Simulation summary

Calculations on the reaction Hf-O + HCl → Hf-Cl + H-O of one molecule with one Hf-O bond in amorphous Hf2Si2O5N2 (at one 2.04 Å bond picked for a low transition state, with the attacked Hf bonded to 2 N and 3 O, and the leaving O to 3 Hf at angles of 100° and 143° to the bond, before the molecule comes) with r2SCAN+rVV10 (remark: a learned potential made the glass) yield a Bader atomic charge Q of the attacked hafnium centre of 2.50 e and a net Bader charge on the departing O of -1.29 e.